Li2TaNbFe2Sn2 (P-4m2), 1 + 1 superlattice
functional: MACE-MPA-0 (machine-learned potential)
volume: 14.1 Å³ per atom